Calculated properties

PBEsol on HSE06 geometries run on wurtzite GaN in P63mc, no. 186, (F_N + V_Ga) complex, charge 0, spin 1/2, about C1 symmetry, nucleus: Ga with 4 N at 1.93 to 1.95 Å, 1.93 Å from the atom with the most spin finished: nuclear quadrupole coupling constant (NQCC) of gallium-69 = 6.77 MHz, N↑ − N↓ in the atom's Voronoi cell = 0.001 electrons
DFT-HSE06 run on InGaZnO4 in P2/m, no. 10, V_Ga defect, Ga and Zn ordered in rows, charge -2, spin 1/2, about Cs symmetry, nucleus: Ga with 5 O at 1.82 to 2.18 Å, 3.92 Å from the atom with the most spin, mean of 2 alike (remark: this charge is never the stable one; a lower, rearranged state exists; the state is in doubt) finished: nuclear quadrupole coupling constant (NQCC) of gallium-69 = -15.9 MHz, ηQ = 0.74, N↑ − N↓ in the atom's Voronoi cell = 0.000 electrons, integrated d spin density inside the atomic PAW sphere = 0.001 electrons
DD-PBE0 on HSE06 geometries run on beta-Ga2O3 in C2/m, no. 12, V_Ga defect, charge -1, spin 1, on the Ga site with 4 O at a mean 1.84 Å, about C2h symmetry, nucleus: Ga with 4 O at 1.82 to 1.88 Å, 3.24 Å from the atom with the most spin, mean of 4 alike finished: nuclear quadrupole coupling constant (NQCC) of gallium-69 = 15.5 MHz, N↑ − N↓ in the atom's Voronoi cell = -0.001 electrons